compound & space group & system & method & remark & result \\
\hline
MoSi2C3 & P3m1, trigonal & neutral Mo vacancy (site 1 of 2), 48-site supercell, all Δμ = 0 relative to the elemental phases & r²SCAN & - & formation energy 2.8 eV \\
AlB3N4 & Pm, monoclinic & neutral Al vacancy, 32-site supercell, all Δμ = 0 relative to the elemental phases & LDA & doubtful: it includes the strain energy of another functional's geometry & formation energy 5.4 eV \\
CaS & R-3m, rhombohedral & neutral interstitial Ca, in-plane strain: +1.2% biaxial, plane: (111), cell size: 32 atoms, μ_Ca at the Ca-rich limit & GGA-PBEsol & doubtful: it includes the strain energy of another functional's geometry & formation energy 3.6 eV \\
MgCdZn2O4 & P3m1 & Cu substituting for Zn (site 1 of 2), 1 in 8 & AM05 & - & total spin magnetic moment of the cell 1 μ_B; maximum spin magnetic moment on a single atom 0.532 μ_B \\